formula; symmetry; system; method; electron work function [eV]
Au₃In(1 0 0) slab; I4/mmm, no. 139; 8.3 Å thick layer; revPBE; 4.48
CoNiSi₄; -; (100) surface slab, ~8 Å thick ({110} of the parent cubic lattice); DFT-PBEsol; 5.03